{"compound": "Ga2CdZnCu2S6", "space_group": "P1", "method": "PET-OMat-S (machine-learned potential)", "E_form [eV per atom]": -0.61}
{"compound": "CeGaO3", "space_group": "R-3c", "method": "SevenNet-l3i5 (machine-learned potential)", "E_form [eV per atom]": -2.56}
{"compound": "Y2Sc3InN6", "space_group": "Pmmm", "system": "Mg substituting for In, 1 in 4", "method": "r2SCAN", "lattice parameter a [Å]": 3.296, "unit-cell parameter b [Å]": 4.649, "unit-cell edge length c [Å]": 9.929, "average bond length at the dopant site (6 nearest neighbors) [Å]": 2.396, "relative change in mean atomic volume [%]": -0.440}
{"compound": "LaZnAl", "space_group": "Imm2", "method": "r2SCAN", "lattice parameter a [Å]": 4.675, "unit-cell parameter b [Å]": 7.764, "unit-cell edge length c [Å]": 7.609, "crystal density [g/cm3]": 5.562, "average nearest-neighbor distance [Å]": 2.820, "shortest interatomic distance d_min [Å]": 2.645}
{"compound": "RbCuO2", "space_group": "C2/c", "system": "Cs substituting for Rb, 1 in 8", "method": "vdW-DF3-opt2", "ΔE_sub [eV]": 0.01}
{"compound": "Co2Fe", "space_group": "R3m", "system": "neutral vacant cobalt site (VCo) (6-fold site), 24-atom simulation cell", "method": "GAM", "D(E) averaged from about 0.4 eV below to about 0.4 eV above E_F [states/eV per atom]": 0.964, "DOS spin polarization near E_F [%]": -73.73, "total magnetic moment per cell [μB]": 48.91, "maximum spin magnetic moment on a single atom [μB]": 3.013}
{"compound": "RbCrC2O6", "space_group": "R-3", "system": "Ge substituting for C, 1 in 8", "method": "r2SCAN+rVV10", "ΔE_sub [eV]": 0.93}
{"compound": "Ba4PI5", "space_group": "P-1", "system": "substitutional chlorine impurity at the iodine site (ClI) (site 3 of 3), sublattice concentration 1/15", "method": "revPBE0", "calculated max. energy gap near E_F [eV]": 3.240, "calculated HOMO-LUMO energy gap ΔE_HL [eV]": 3.240}
{"compound": "HfPt3Pd4", "space_group": "Immm", "method": "rev-vdW-DF2", "calculated band gap [eV]": 0.00}
{"compound": "TaMoSe4", "space_group": "Cm", "method": "PBEsol", "remark": "doubtful: it includes the strain energy of another functional's geometry", "E_form [eV per atom]": -0.77}
{"compound": "Pd3CdO4", "space_group": "Pm-3n", "system": "neutral cadmium interstitial (Cd_i), 32-atom host supercell, chemical potentials taken from the elemental phases", "method": "r2SCAN+rVV10", "formation energy [eV]": 4.72}
{"compound": "SrCa2Zn2Ga2", "space_group": "R-3m", "method": "PET-OMAD-S (machine-learned potential)", "E_form [eV per atom]": -0.36}